DFT results

| Formula | System | Theory | Remark | ΔG of reaction (25 °C) [kJ/mol] | ΔE_rxn (electronic) [kJ/mol] |
|---|---|---|---|---|---|
| transformation of HCl plus GaCl2(NH2)(H2O) into NH3 plus GaCl3(H2O) under aqueous conditions | 1 M undissociated species in pure water, implicit solvent only | ωB97M-V/SMD//B3LYP-D4 | checked against only a few measurements | -9.0 | -10.6 |